Calculated properties

adsorbate-free In2O3(111) in the bixbyite structure, surface In atom (bonded to 5 O, and to F of the adsorbate; 1.2 Å below the adsorbate-free surface's top heavy atom; one of 2 alike) beside reacted WF6 (split into F5W (on In and O) and F (on In)), at a coverage of 0.56/nm² by HSE06 ΔSCF on r2SCAN+rVV10 geometries (remark: its lab check passed, but had no case like this; its calibration, in a metal, may not carry over; other products may be lower) → core-level In 3d5/2 binding energy (from the vacuum level of the adsorbate-free surface, calibrated to one measured line) 449.61 eV
clean InP(110) surface, surface In atom (bonded to 3 P, and to C of the adsorbate; level with the adsorbate-free surface's top heavy atom) beside the adsorbed product of the step InMe3 → InMe2* + Me*, at a coverage of 0.68/nm² by r2SCAN ΔSCF on r2SCAN+rVV10 geometries (remark: its lab check passed, but had no case like this; its calibration, in a metal, may not carry over; the product may have lower forms) → core-level In 3d5/2 binding energy (from the vacuum level of the adsorbate-free surface, calibrated to one measured line) 448.82 eV
clean rutile-TiO2(110) slab, In atom (in C2H6In; bonded to 2 C, and to 2 O of the surface) of the adsorbed product of the step InMe3 → InMe2* + Me*, at a coverage of 0.87/nm² by r2SCAN ΔSCF on r2SCAN+rVV10 geometries (remark: its lab check passed, but had no case like this; its calibration, in a metal, may not carry over; the product may have lower forms) → core-level In 3d5/2 binding energy (from the vacuum level of the adsorbate-free surface, calibrated to one measured line) 450.59 eV
4H-SiC slab with a bare (11-20) face, In atom (in CH3In; bonded to C, and to C and Si of the surface) of reacted InMe3 (split into CH3In (on C and Si), CH3 (on Si) and CH3 (on C)), at a coverage of 0.93/nm² by HSE06 ΔSCF on r2SCAN+rVV10 geometries (remark: its lab check passed, but had no case like this; its calibration, in a metal, may not carry over; other products may be lower) → core-level In 3d5/2 binding energy (from the vacuum level of the adsorbate-free surface, calibrated to one measured line) 449.50 eV